Simulation summary

We ran r2SCAN's bands fitted to HSE06's (with spin-orbit coupling) on Ga4SnSb2Te (I-42m) and found that its band gap of the bands used, in HSE06 with spin-orbit coupling is 0.63 eV. When InHgAsSe (R3m) is calculated with r2SCAN, harmonic, the lowest optical phonon at Γ (negative if imaginary) by r2SCAN is 26 cm⁻¹, the highest phonon at Γ without the LO shift by r2SCAN is 216 cm⁻¹, the lowest phonon among the waves that double the cell (negative if imaginary) by r2SCAN is 19 cm⁻¹, the most imaginary phonon (negative, or 0 if there is none) by r2SCAN is 0 cm⁻¹, the top of the phonon spectrum by r2SCAN is 223 cm⁻¹ and the mean phonon frequency by r2SCAN is 122 cm⁻¹. When Hf6Co16Si7 (Fm-3m) is calculated with DFT-r2SCAN, the calculated band gap is 0.00 eV. When Ta2ZrC (I4/mmm) is calculated with DFT-r2SCAN, the energy of formation is -0.43 eV per atom. When an InK2Sb(100) slab (Pbcm) is calculated with DFT-r2SCAN, the surface energy is 0.27 J/m². When GaBr2 (Pnna) is calculated with G0W0 from r2SCAN, the electrons' onset of fast impact ionisation by G0W0 is 8.19 eV, the calculated band gap by G0W0, as the ionisation rates use it is 5.79 eV, the holes' onset of fast impact ionisation by G0W0 is 13.4 eV and the lifetime of electrons 15 eV above the conduction bottom by G0W0 is 0.93 fs. When MoWNb2 (Fm-3m) is calculated with r2SCAN, for the best-conducting or the mean polarisation (remark: above a zero of ε1 at 2.14 eV that is too damped to count), the energy of the lowest plasmon for the best-conducting or the mean polarisation is 11.99 eV. We ran DFT-r2SCAN on ZrCaN2 (R-3m) and found that its energy of formation is -1.77 eV per atom. We ran TASK on Al2Mg2Se5 (P-3m1) and found that its calculated excess of the least direct gap over the band gap in TASK is 0.00 eV. When CdAg2SiSe3S (Cm) is calculated with DD-r2SCANH with spin-orbit coupling, the calculated band gap is 1.74 eV. We ran DFT-PBEsol on Co4Zr4Ge7 (I4/mmm) and found that its highest vibration at Γ, without the longitudinal shift is 308 cm⁻¹. When CrCaO3 (Pnma) is calculated with DFT-PBEsol, the shear modulus is 102 GPa and the Young's modulus is 262 GPa. When AlRa2 (C2/m) is calculated with optB86b-vdW, the density is 5.47 g/cm³, the energy above competing phases is 74 meV/atom and the states at Fermi level is 1.44 per eV per atom. When a Pb2TeS(10-17) slab (R-3m) is calculated with DFT-r2SCAN, the surface energy is 0.28 J/m². When Y6C2O2N (C2/m) is calculated with DFT-HSE06, the density is 5.48 g/cm³ and the energy above competing phases is 13 meV/atom. We ran DFT-r2SCAN on a GaCe3(111) slab (Pm-3m) and found that its surface energy is 1.01 J/m².